Simulation summary

At the HSE06 on r2SCAN geometries level, a Ga atom (bonded to 4 O; 3.83 Å from the defect) at an O vacancy holding one H (charge -1; as H on metal; the missing O was bonded to 2 In and 1 Zn; nearest metals In at 1.8 Å, In at 1.9 Å, Zn at 2.2 Å, Ga at 3.3 Å and Zn at 3.5 Å) in amorphous InGaZnO4 (cooled at 3 K/ps) (remark: such values missed their lab check; a learned potential made the glass; it may ionize in a larger cell; metals trap two of the electrons, and in HSE06 such forms are almost never as stable as charge +1) shows a gallium-71 quadrupolar coupling C_Q of -27.4 MHz.
At the r2SCAN + a Boltzmann size-effect model level, ScPtGa in No. 62 ((110) top surface, current along [001], single crystal with fully diffuse surfaces) (remark: not checked against measurements; its bulk resistivity comes from a calculation that missed its lab check) shows an electrical resistivity at T = 295 K for a square cross-section interconnect line with 5 nm width of 83.1 micro-ohm cm, an electrical resistivity at T = 295 K for a square cross-section interconnect line with 10 nm width of 62.4 micro-ohm cm and an electrical resistivity at T = 295 K for a square cross-section interconnect line with 20 nm width of 51.8 micro-ohm cm.
According to HSE06 ΔSCF on r2SCAN+rVV10 geometries, a Cl atom (in Cl3Zr; bonded to Zr, and to Al of the surface) of reacted ZrCl4 (split into Cl3Zr (on Al and O) and Cl (on Al)) on bare non-crystalline Al2O3 (coverage 0.90 per nm²) (remark: not checked against measurements; one small patch, and a learned potential made the glass; other products may be lower) has a chemical shift ΔE_b of the chlorine 2p3/2 binding energy relative to chlorine bonded to zirconium in ZrCl4 vapour of 0.08 eV.
According to rev-vdW-DF2, Ge in place of one Ti atom 0.4 Å below the Si/Ti-terminated TiSi(210) surface (axes b < c < a) has a Ge height above the topmost atoms of the clean surface of -0.24 Å, a Ge displacement from the ideal lattice site of 0.31 Å, a shortest d(Ge–Si) of 2.53 Å, a shortest d(Ge–Ti) of 2.99 Å, a net charge on germanium (Bader partitioning) of -0.05 e and a maximum host-atom displacement of 0.19 Å.